According to PET-OMat-S+D3(BJ) (machine-learned potential), the scandium indium sulfide ScInS₃ in Cmc2₁ has an atomic volume of 22.9 A^3/atom.